r2SCAN+rVV10 predicts that C15H10N4O2 (P-1) has a conduction-band density-of-states effective mass of 11 m₀, a Nc at 300 K of 9e+20 cm⁻³, an energy offset of the second conduction band from the first of 0.05 eV, a hole eff. mass of 14 m₀, a mdh* of 10 m₀ and a VB effective density of states at 300 K of 8e+20 cm⁻³.

r²SCAN predicts that 54R-ZnS (R3m) has a conduction-band density-of-states effective mass of 0.20 m₀, a Nc at 300 K of 2.3e+18 cm⁻³, an energy offset of the second conduction band from the first of 0.02 eV, a hole eff. mass of 1.4 m₀, a mdh* of 1.9 m₀ and a VB effective density of states at 300 K of 6.6e+19 cm⁻³. Measurements on ZnS (phase not stated) find a hole mass of 0.58 m_e.

r2SCAN+rVV10 predicts that Pa2LiRb2Se6 (C2/m) has a conduction-band density-of-states effective mass of 10 m₀, a Nc at 300 K of 8.3e+20 cm⁻³, a ΔE to next CB (same spin) of 0.00 eV, an E_CBM(opposite spin) − E_CBM of 0.25 eV, a hole eff. mass of 47 m₀ and a mdh* of 13 m₀.

r2SCAN+U gives Rb3FeP2O8 (C2/m) a conduction-band density-of-states effective mass of 11 m₀, a Nc at 300 K of 8.8e+20 cm⁻³, a ΔE to next CB (same spin) of 0.08 eV, a hole eff. mass of 5.6 m₀, a mdh* of 8.9 m₀ and a VB effective density of states at 300 K of 6.7e+20 cm⁻³.

r²SCAN gives TcFr2F7 (C2/c) a conduction-band density-of-states effective mass of 25 m₀, a Nc at 300 K of 3.1e+21 cm⁻³, a ΔE to next CB (same spin) of 0.05 eV, a mdh* of 26 m₀, a VB effective density of states at 300 K of 3.2e+21 cm⁻³ and an energy offset ΔE to the next same-spin valence band of 0.07 eV.

r2SCAN+rVV10 predicts that HgRbBrF2 (P2_1/m) has a conduction-band density-of-states effective mass of 0.60 m₀, a Nc at 300 K of 1.2e+19 cm⁻³, an energy offset of the second conduction band from the first of 1.62 eV, a hole eff. mass of 6.9 m₀, a mdh* of 9.5 m₀ and a VB effective density of states at 300 K of 7.3e+20 cm⁻³.

r2SCAN+U predicts that Ni3LiNa2O6 (P-1) has a conduction-band density-of-states effective mass of 5.0 m₀, a Nc at 300 K of 2.8e+20 cm⁻³, a ΔE to next CB (same spin) of 0.06 eV, a hole eff. mass of 2.7 m₀, a mdh* of 3.9 m₀ and a VB effective density of states at 300 K of 1.9e+20 cm⁻³.

r2SCAN+rVV10 predicts that C24H18Cl4Mn2N12 (P-1) has a conduction-band density-of-states effective mass of 14 m₀, a Nc at 300 K of 1.3e+21 cm⁻³, a ΔE to next CB (same spin) of 0.00 eV, a hole eff. mass of 31 m₀, a mdh* of 11 m₀ and a VB effective density of states at 300 K of 9.8e+20 cm⁻³.